Simulation summary

[optB86b-vdW] ScAlCO (space group P63mc): net magnetization = 0.00 μ_B/atom
[r2SCAN+rVV10] Bi3La4Se (space group P2/c): net magnetization = 0.00 μ_B/atom
[r2SCAN+U] Cr2P3O11 (space group C2/c) (remark: the magnetic order is undecided): net magnetization = 0.31 μ_B/atom
[r2SCAN] Mg3Ag6Zn (space group P4mm): net magnetization = 0.00 μ_B/atom
[r2SCAN] TiCu2Te3 (space group C2/m): net magnetization = 0.00 μ_B/atom
[r2SCAN] TaTmGe (space group P4/nmm) (remark: 4f moments left out): net magnetization = 0.21 μ_B/atom
[r2SCAN] Ta3AlO9 (space group Pmc2_1): net magnetization = 0.00 μ_B/atom
[r2SCAN] ZrY8N6 (space group R-3): net magnetization = 0.00 μ_B/atom
[r2SCAN+D4] ordered Bi2Te1.5S1.5 (space group R3m): net magnetization = 0.00 μ_B/atom
[rev-vdW-DF2] GeAsTe (space group C2/m): net magnetization = 0.00 μ_B/atom
[r2SCAN+rVV10] Ti4MoTe4 (space group I4/m): net magnetization = 0.00 μ_B/atom
[r2SCAN] δ-Ce11O20 (remark: the magnetic order is undecided): net magnetization = 0.13 μ_B/atom
[HSE06] Hg2SiO4 (space group Pnma): net magnetization = 0.00 μ_B/atom
[HSE06] GaKSb4 (space group Pnma): net magnetization = 0.00 μ_B/atom
[r2SCAN] CoCaBaN2 (space group C2/m): net magnetization = 0.00 μ_B/atom
[r2SCAN+rVV10] Bi2Cd (space group I4_122): net magnetization = 0.00 μ_B/atom
[r2SCAN+rVV10] Be2Sm2GeO7 (space group P-42_1m) (remark: 4f moments left out): net magnetization = 0.00 μ_B/atom
[r2SCAN] ThGe2 (space group Cmmm): net magnetization = 0.00 μ_B/atom
[r2SCAN+rVV10] Ta7BiO19 (space group P-6c2): net magnetization = 0.00 μ_B/atom
[r2SCAN+U] NiCu2TeO6 (space group I2_12_12_1): net magnetization = 0.10 μ_B/atom
[r2SCAN] BaGeTeO6 (space group P-6c2): net magnetization = 0.00 μ_B/atom
[r2SCAN] Ga2CuLiS4 (space group I-4): net magnetization = 0.00 μ_B/atom
[r2SCAN] Mn3Si (space group I4/mmm): net magnetization = 0.27 μ_B/atom
[r2SCAN] Ga4C3 (space group R-3m): net magnetization = 0.00 μ_B/atom
[r2SCAN+rVV10] Cs2Pt3Se4 (space group Fmmm): net magnetization = 0.00 μ_B/atom
[HSE06] GaTlTe2 (space group I4/mcm): net magnetization = 0.00 μ_B/atom
[r2SCAN] Mn2HgTe4 (space group Fd-3m): net magnetization = 1.14 μ_B/atom
[r2SCAN+rVV10] AlSiSe3 (space group P-31m): net magnetization = 0.00 μ_B/atom
[r2SCAN+rVV10] Pd5Ge (space group C2/m): net magnetization = 0.00 μ_B/atom
[r2SCAN] Cs5Te3 (space group I4/m): net magnetization = 0.00 μ_B/atom
[r2SCAN] Nb3Sc2Ge3 (space group Amm2): net magnetization = 0.00 μ_B/atom
[r2SCAN] NaCdSn (space group Imm2): net magnetization = 0.00 μ_B/atom